Computed values

Crystal, System, Method, Remark, Result
the gas-phase reaction MoCp2 + Si(NH2)4 → MoH(NHSi(NH2)3)Cp2, second reactant: a molecular model of an amino group; surface modeled: silicon nitride, r²SCAN-D4//ωB97X-D3(BJ), not checked against measurements, transition-state enthalpy relative to the separated reactants at 298 K for the triplet pathway 124.9 kJ/mol
gas-phase reaction Ti(iBu)(NMe2)3 → TiH(NMe2)3 + Me2C=CH2, -, r²SCAN-D4//PBE0-D3(BJ), not checked against measurements, single-step enthalpy barrier at 298 K 131.4 kJ/mol
gas-phase reaction GaMe3 + H2S → GaMe2(SH) + CH4, -, PBE0-D3(BJ), not checked against measurements; the barrier from the reactants' complex may be much higher, "HTS − ΣH(separated reactants) at 298 K, one step 30.0 kJ/mol; Eyring activation entropy of one step at 298 K and 1 bar, with separated reactants as reference -150 J/(mol K)"
gas-phase reaction InH2(NEt2) → InH3 + EtN=CHMe, -, ωB97M(2)//PBE0-D3(BJ), not checked against measurements, single-step enthalpy barrier at 298 K 124.6 kJ/mol
the gas-phase reaction MoCl5 + Si(NH2)4 → Mo(NHSi(NH2)3)Cl4 + HCl, second reactant: a molecular model of an amino group; surface modeled: silicon nitride, r²SCAN-D4//ωB97X-D3(BJ) (ωB97X-V for some structures), "not checked against measurements; another of the model's groups binds in the highest saddle, which may lie too low", activation enthalpy ΔH‡ at 298 K for the doublet pathway from isolated reactants -24.5 kJ/mol
the gas-phase abstraction Ru(cymene)(chd) + H → Ru(cyclo[C(CH(CH2)(CH3))CHCHC(CH3)CHCH])(chd) + H2, "chd: 1,3-cyclohexadiene, cymene: p-cymene", PBE0-D3(BJ)//ωB97X-D3(BJ), the same calculation in ωB97M-V missed its lab check on activation energies, activation enthalpy ΔH‡ at 298 K for the doublet pathway from isolated reactants 26.2 kJ/mol
"Ru(C6H6) + H2O → RuH(C6H6)(OH) (gas phase, oxidative addition)", -, PBE0-D3(BJ)//ωB97X-D3(BJ) (ωB97X-V for some structures), the same calculation in ωB97M-V missed its lab check on activation energies, transition-state enthalpy relative to the separated reactants at 298 K for the triplet pathway 35.5 kJ/mol
gas-phase reaction Pt(dmap)2 + H2O → Pt(OH)(dmap) + Hdmap, dmap: 1-dimethylamino-2-propoxo, PBE0-D3(BJ), not checked against measurements; the saddle lies below the separated products; the barrier from the reactants' complex may be much higher, "HTS − ΣH(separated reactants) at 298 K, one step 90.2 kJ/mol; Eyring activation entropy of one step at 298 K and 1 bar, with separated reactants as reference -151 J/(mol K)"
gas-phase reaction Al(dmap)(CH3)2 → Al(CH3N(CH3)CH2CH(CH2)O)(CH3) + CH4, dmap: 1-dimethylamino-2-propoxide, PBE0-D3(BJ), the same calculation in ωB97M-V missed its lab check on main-group barriers, "single-step activation enthalpy at 298 K 263.3 kJ/mol; transition-state entropy relative to reactants at 298 K and 1 bar, one step -24 J/(mol K)"
the gas-phase reaction cyclo[C(CH2CH3)(SiI3)CHCHCHCH] → cyclo[C(CHCH3)CHCHCHCH] + SiHI3, -, CCSD(T)//PBE0-D3(BJ), the same calculation in ωB97M-V missed its lab check on main-group barriers, single-step activation enthalpy at 298 K 296.2 kJ/mol
the gas-phase reaction MgCp2 + H2O → MgCp(OH) + CpH, -, ωB97M(2)//PBE0-D3(BJ), not checked against measurements; the saddle lies below the separated products; the barrier from the reactants' complex may be much higher, "HTS − ΣH(separated reactants) at 298 K, one step 27.3 kJ/mol"
the gas-phase reaction Si(OMe)4 + NH3 → Si(NH2)(OMe)3 + MeOH, -, ωB97M-V//PBE0-D3(BJ), not checked against measurements; the barrier from the reactants' complex may be much higher, "HTS − ΣH(separated reactants) at 298 K, one step 116.0 kJ/mol; one-step Gibbs activation energy at 298 K and 1 bar with respect to the free reactants 166 kJ/mol; one-step Gibbs activation energy at 500 K and 1 bar with respect to the free reactants 197 kJ/mol; one-step Gibbs activation energy at 700 K and 1 bar with respect to the free reactants 227 kJ/mol"